First-principles data

Crystal & Case & Theory & D(E) averaged from about 0.2 eV below to about 0.2 eV above E$_F$ [states/eV per atom] & Mean Fermi speed [10⁵ m/s] \\
\hline
hcp gold & +0.5% uniaxial deformation along [11-20] & DFT-LDA & 0.284 & 13.48 \\